We ran PBEsol on monoclinic TlPF₄ (space group No. 5) and found that its frequency of the lowest Γ-point optical mode (negative values denote imaginary frequencies) is 38.31 cm⁻¹, its average electronic part of the relative permittivity is 2.649 and its mean long-wavelength refractive index is 1.628.
When monoclinic WP₄ (space group No. 15) is calculated with PET-MAD-S 1.6 (machine-learned potential), the frequency of the lowest Γ-point optical mode (negative values denote imaginary frequencies) is 124.5 cm⁻¹.
When tetragonal ZrSn₂GeO₈ (space group No. 82) is calculated with PBEsol0, the frequency of the lowest Γ-point optical mode (negative values denote imaginary frequencies) is 65.38 cm⁻¹.
When Zr3CuPd2Al3 (space group P-62m) is calculated with PBEsol, the frequency of the lowest Γ-point optical mode (negative values denote imaginary frequencies) is 118.1 cm⁻¹.
We ran PET-MAD-S 1.6+D3(BJ) (machine-learned potential) on MgSe (space group R3m) (-1.6% uniaxial strain along [1-100]) and found that its frequency of the lowest Γ-point optical mode (negative values denote imaginary frequencies) is 47.36 cm⁻¹, its average κ_L at 300 K is 16.57 W/m·K, its basal-plane (⊥ c) lattice thermal conductivity at T = 300 K is 17.66 W/m·K, its c-axis component of the lattice thermal conductivity tensor at 300 K is 14.40 W/m·K and its directionally averaged lattice thermal conductivity at 300 K without isotope scattering is 18.01 W/m·K.
When tetragonal NiAg₄Cu₂ (space group No. 139) is calculated with EAM (force field), the frequency of the lowest Γ-point optical mode (negative values denote imaginary frequencies) is -51.63 cm⁻¹.
When tetragonal Co₂NiAl (space group No. 123) is calculated with PET-OMat-S (machine-learned potential), the frequency of the lowest Γ-point optical mode (negative values denote imaginary frequencies) is 171.4 cm⁻¹.
We ran HSE06 on CaZnAgIn (space group F-43m) and found that its frequency of the lowest Γ-point optical mode (negative values denote imaginary frequencies) is 86.36 cm⁻¹.
When rhombohedral LiFe₂IO₆ (space group No. 146) is calculated with SevenNet-0 (machine-learned potential), the frequency of the lowest Γ-point optical mode (negative values denote imaginary frequencies) is 88.97 cm⁻¹.
When K2ZnSe2 (space group Ibam) (on the lattice of K2ZnTe2) is calculated with HSE06, the frequency of the lowest Γ-point optical mode (negative values denote imaginary frequencies) is 34.71 cm⁻¹.
When hexagonal NaTlSe₂ (space group No. 187) is calculated with PBEsol, the frequency of the lowest Γ-point optical mode (negative values denote imaginary frequencies) is 61.71 cm⁻¹.
When CdMgZnSSe2 (space group Cc) is calculated with r2SCAN, the frequency of the lowest Γ-point optical mode (negative values denote imaginary frequencies) is 47.91 cm⁻¹, the average electronic part of the relative permittivity is 5.301 and the mean long-wavelength refractive index is 2.302.
We ran MACE-MPA-0 (machine-learned potential) on tetragonal Cr₅Ru₃ (space group No. 123) and found that its frequency of the lowest Γ-point optical mode (negative values denote imaginary frequencies) is 72.48 cm⁻¹.
When rhombohedral ZnRhF₆ (space group No. 148) (+0.8% biaxial strain in the (0001) plane) is calculated with SevenNet-0 (machine-learned potential), the frequency of the lowest Γ-point optical mode (negative values denote imaginary frequencies) is 99.76 cm⁻¹.
When CaSc2In3 (space group P4/mmm) is calculated with PET-MAD-S 1.6 (machine-learned potential), the frequency of the lowest Γ-point optical mode (negative values denote imaginary frequencies) is 69.27 cm⁻¹.
When tetragonal AgZnPO₄ (silver zinc phosphate) (space group No. 82) (+1.6% biaxial strain in the (001) plane, other dimensions held) is calculated with PBEsol, the frequency of the lowest Γ-point optical mode (negative values denote imaginary frequencies) is 61.80 cm⁻¹, the average electronic part of the relative permittivity is 3.132, the mean long-wavelength refractive index is 1.770 and the optical birefringence (extraordinary minus ordinary) is -0.015.
When rocksalt indium monotelluride (-2% uniaxial strain along [111]) is calculated with N12, the frequency of the lowest Γ-point optical mode (negative values denote imaginary frequencies) is 73.80 cm⁻¹.
We ran PBEsol on tetragonal Mg₂CuAu₄ (space group No. 139) and found that its frequency of the lowest Γ-point optical mode (negative values denote imaginary frequencies) is 25.35 cm⁻¹, its ab-plane electron-phonon resistivity at 300 K is 6.186 μΩ cm, its e-ph resistivity at 300 K (I ∥ c) is 7.899 μΩ cm, its electron-phonon coupling parameter is 0.245 and its mean free path of electrons at 300 K is 22.71 nm.
When TaCuZn2 (space group P4/mmm) is calculated with HSE06, the frequency of the lowest Γ-point optical mode (negative values denote imaginary frequencies) is 110.8 cm⁻¹.
When trigonal Mg₃Hg₅S₅Te₃ (space group No. 156) is calculated with PBEsol, the frequency of the lowest Γ-point optical mode (negative values denote imaginary frequencies) is 11.76 cm⁻¹.
We ran LDA on Tl2SnZn2Te4 (space group C2/m) and found that its frequency of the lowest Γ-point optical mode (negative values denote imaginary frequencies) is 33.16 cm⁻¹.
When GaAl4SbAs4 (space group Imm2) (at 6 GPa) is calculated with PBEsol, the frequency of the lowest Γ-point optical mode (negative values denote imaginary frequencies) is 47.28 cm⁻¹.
When trigonal HfCrSi₂C₄ (space group No. 156) is calculated with HSE06, the frequency of the lowest Γ-point optical mode (negative values denote imaginary frequencies) is 50.55 cm⁻¹.
We ran PBEsol on Ta2W2Nb (space group I4mm) and found that its frequency of the lowest Γ-point optical mode (negative values denote imaginary frequencies) is 80.86 cm⁻¹, its ab-plane electron-phonon resistivity at 300 K is 7.725 μΩ cm, its e-ph resistivity at 300 K (I ∥ c) is 11.46 μΩ cm, its electron-phonon coupling parameter is 0.498 and its mean free path of electrons at 300 K is 8.482 nm.